First-principles data

RPBE gives a 3-atom Re cluster on bare NiAl(110) (unreacted with the surface) (remark: the same calculation in r2SCAN+rVV10 missed its lab check) a heaped or upright form energy, taken relative to the flat-lying form of 1.27 eV.
PBEsol gives a cluster of 6 Pd atoms on a MoSe2 monolayer (adsorption only, no surface reaction) (remark: the same calculation in r2SCAN+rVV10 missed its lab check) a heaped or upright form energy, taken relative to the flat-lying form of 0.01 eV.
r2SCAN+rVV10 predicts that Sb_4/β-Si3N4(0001) (bare surface) (adsorption only, no surface reaction) (remark: this method missed its lab check; the surface is metastable, as it has a lower form; the flat form isn't level) has a heaped or upright form energy, taken relative to the flat-lying form of -1.82 eV.
PBEsol predicts that a 2-atom Sb cluster on α-cristobalite SiO2(101) with 2.4 OSiMe3 and 2.4 OH per nm² (unreacted with the surface) (remark: the same calculation in r2SCAN+rVV10 missed its lab check; may include a change of the surface itself; an atom lies within the surface) has a heaped or upright form energy, taken relative to the flat-lying form of 0.00 eV.
r2SCAN+rVV10 predicts that a 6-atom Pt cluster on hydroxylated monoclinic HfO2(-111), with 2.3 terminal OH and 2.3 bridging OH per nm² (unreacted with the surface) (remark: this method missed its lab check; rests on an intact structure that is metastable against reacting with the surface; the flat form isn't level) has a heaped or upright form energy, taken relative to the flat-lying form of -0.69 eV.